Q: What does LDA give for L12 VPd3 (under uniaxial strain of +1.5% in the [001] direction)?
A: The density of states within about 0.2 eV of the Fermi level is 1.199 states/eV per atom, the spin polarisation near the Fermi level is 89.65 % and the largest spin moment on one atom is 1.225 μB.

Task: estimate the PBEsol result for AlMoN2 (P-3m1).
Answer: density of states within about 0.2 eV of the Fermi level 0.284 states/eV per atom and mean Fermi velocity 6.288 10⁵ m/s

Q: What does r2SCAN+SOC give for Zn4Sb2S (I4/mmm, No. 139)?
A: The density of states within about 0.2 eV of the Fermi level is 0.341 states/eV per atom.

Q: What does r2SCAN+rVV10 give for Zr6FeBi2 (P-62m, No. 189)?
A: The density of states within about 0.2 eV of the Fermi level is 0.921 states/eV per atom.

Q: What does MS-B86bl give for Nb2Ti4Mo3 (P-3m1)?
A: The density of states within about 0.2 eV of the Fermi level is 1.433 states/eV per atom.

Task: estimate the LDA result for NbO (Pm-3m, No. 221) (under uniaxial strain of +1.5% in the [111] direction).
Answer: density of states within about 0.2 eV of the Fermi level 0.382 states/eV per atom, energy relative to the unstrained cell 2.636 meV/atom and uniaxial stress, positive in tension 4.622 GPa

Q: What does PBEsol give for HfTiMoPd (P4mm, No. 99) (+3.6% biaxial strain in (001), no Poisson relaxation)?
A: The density of states within about 0.2 eV of the Fermi level is 0.721 states/eV per atom, the mean Fermi velocity is 3.599 10⁵ m/s, the energy relative to the unstrained cell is 48.74 meV/atom and the mean in-plane stress, positive in tension is 12.48 GPa.

Task: estimate the r2SCAN result for BaNiBr6 (R-3m).
Answer: density of states within about 0.2 eV of the Fermi level 0.311 states/eV per atom

Q: What does PBEsol give for LuNiSi (I4_1md, No. 109)?
A: The density of states within about 0.2 eV of the Fermi level is 0.649 states/eV per atom, the shear modulus (Hill average) is 51.28 GPa, the Young's modulus (Hill average) is 135.3 GPa, the elastic constant C11 is 173.7 GPa, the elastic constant C12 is 79.34 GPa and the elastic constant C13 is 105.1 GPa.

Q: What does PBEsol give for TiNi4Pt (F-43m, No. 216) (at 10 GPa)?
A: The density of states within about 0.2 eV of the Fermi level is 0.960 states/eV per atom.

Task: estimate the LDA result for LuPb (I4_1/amd, No. 141).
Answer: density of states within about 0.2 eV of the Fermi level 0.356 states/eV per atom and mean Fermi velocity 5.286 10⁵ m/s

Task: estimate the HSE06 result for SrAu2Ga2 (P4/nmm, No. 129).
Answer: density of states within about 0.2 eV of the Fermi level 0.376 states/eV per atom

Task: estimate the SOGGA result for Hf2S (P6_3/mmc, No. 194) (applied [0001]–[11-20] shear of +1.5%).
Answer: density of states within about 0.2 eV of the Fermi level 0.443 states/eV per atom, energy relative to the unstrained cell 1.421 meV/atom and shear stress 1.622 GPa

Q: What does PBEsol give for Ce2CoRuSi2 (P-4m2, No. 115) (remark: doubtful)?
A: The density of states within about 0.2 eV of the Fermi level is 1.968 states/eV per atom.

Q: What does PBEsol give for ordered NaSi0.75Ge0.25 (Pmm2, No. 25) (under biaxial strain of -0.5% in the (010) plane)?
A: The density of states within about 0.2 eV of the Fermi level is 0.262 states/eV per atom, the energy relative to the unstrained cell is 0.289 meV/atom and the mean in-plane stress, positive in tension is -0.426 GPa.

Q: What does r2SCAN give for Y2Ag2Cd3 (C2/m, No. 12)?
A: The density of states within about 0.2 eV of the Fermi level is 0.594 states/eV per atom.